r2SCAN shifted to the HSE06 gap predicts that K2TiO2S [C2/c] has a n_∞ of 1.94, an optical dielectric constant of 3.78, a 589 nm refractive index of 2.01, a static electronic birefringence of 0.184, a birefringence Δn at 589 nm of 0.232 and a ν_d of 20.